When an O atom (of a hydroxyl; neighbours Zn at 1.96 Å (which has 4 O), Zn at 2.01 Å (4 O); H at 0.967 Å; 0.97 Å from the defect) at interstitial H (charge -1; as a hydroxyl; nearest metals Zn at 2.4 Å, Zn at 2.4 Å, Ga at 2.7 Å, In at 3.0 Å and Zn at 3.4 Å) in low-density amorphous InGaZnO4 (5.24 g/cm³) is calculated with HSE06 ΔSCF on r²SCAN geometries (remark: a learned potential made the glass; metals trap two of the electrons, and in HSE06 such forms are almost never as stable as charge +1; includes a lasting rearrangement of the glass; without the cell's charged background, about 0.2 eV higher per unit of positive charge), the O 1s XPS binding energy shift vs. the mean over O atoms in the defect-free film is 0.59 eV.